Computed values

Compound	Symmetry	System	Theory	Remark	Result
K2Te (potassium telluride)	No. 225	at a pressure of 1 GPa	GW (G0W0@LDA)	-	calculated electronic band gap 3.7 eV
GeSc2SeTe3	No. 44	-1.5% (100) biaxial strain	PET-OMat-S (machine-learned potential)	-	energy difference ΔE with respect to the unstrained lattice 3.584 meV atom⁻¹; average in-plane normal stress (+ tensile, − compressive) -1.427 GPa
FePdPt2	No. 123	-	PET-OMat-S (machine-learned potential)	not the ground state	ΔEf -0.2 eV/atom
PdNiSi2	No. 31	(010)-plane biaxial strain: -3.6%, cell clamped out of plane	PBEsol	-	mean density of states in a window of roughly ±0.2 eV centred on EF 0.283 states/eV per atom; average in-plane normal stress (+ tensile, − compressive) -16.94 GPa
HfSn3S8	R-3m	-	r²SCAN	doubtful: it includes the strain energy of another functional's geometry	ΔEf -0.8 eV/atom
InGa3Al2N6	Cm	+3% biaxial strain in the (001) plane	LDA	-	calculated lowest direct bandgap 1.853 eV
MnCoPt3Ni3	P-4m2	-0.75% biaxial strain in the (001) plane	LDA	-	total magnetic moment per atom 0.0 μB/atom
Mg2Sb2O5	No. 164	-	LDA	doubtful: it includes the strain energy of another functional's geometry	ΔEf -1.9 eV/atom
HfZrNi2Sn2	No. 160	under uniaxial strain of +2% in the [0001] direction	PET-MAD-S 1.6+D3(BJ) (machine-learned potential)	-	mean atomic volume 19 Å³ per atom
Pt4SiGe3	No. 6	-	MACE-MPA-0 (machine-learned potential)	-	mean atomic volume 16 Å³ per atom
ScInN2	No. 123	-	PBE	-	incompressibility 177 GPa
MgZnO2	No. 166	+0.8% (0001) biaxial strain	PBE+D3	-	mean atomic volume 10 Å³ per atom